RPBE//rev-vdW-DF2 predicts that CH3NCH adsorbed on Ru(0001) (remark: the same calculation in rev-vdW-DF2 missed its lab check) has a formation energy taking CH₄(g), NH₃(g) and H₂(g) as reference states of 2.45 eV.
rev-vdW-DF2 gives CH₃CH(CH₃)NCHCNC(CH₃)CH₃ adsorbed on the (111) facet of NiSi₂ with Si as the terminating layer (remark: this method missed its lab check) a formation energy taking CH₄(g), NH₃(g) and H₂(g) as reference states of 6.99 eV.